Calculated properties

copper mercury indium selenide CuHg2InSe4 (space group I-42m, no. 121) by HSE06+D3 → computed direct gap E_g^dir 0.37 eV, computed E_g^SOC 0.27 eV, density 7.19 g/cm³, decomposition energy (negative if stable) 4 meV per atom
NaRe2O6 (space group P4/mmm) by DFT (r2SCAN) → magnetic moment 0.00 μB per atom
PdSbTe (space group P213, no. 198), (100) surface plane by DFT (r2SCAN) → electron work function 4.71 eV
MnCoAl2 (space group I4/mmm) by DFT (PBEsol) → magnetic moment 0.00 μB per atom
barium zinc nitride Ba9Zn4N (space group I4/m, no. 87) by r2SCAN+rVV10 → ΔH_f -0.21 eV atom⁻¹
potassium iron oxide K4Fe2O5 (space group P21/c, no. 14) by r2SCAN+U → density 3.14 g/cm³, decomposition energy (negative if stable) -10 meV per atom
orthorhombic platinum monogermanide, (011) surface plane by RPBE → ΔE_H (RPBE) -0.03 eV, ΔE_S (RPBE) 0.025 eV, ΔE_H* − ΔE_S* (RPBE) -0.05 eV
MnP-type palladium monosilicide, dilute limit of Bi doping by DFT (LDA) → ΔH_sol(Bi on Si site) 1.74 eV, heat of solution of bismuth on the silicon sublattice at the solubility limit 1.74 eV, Bi_Si defect relaxation volume ΔV_rel 13.5 Å^3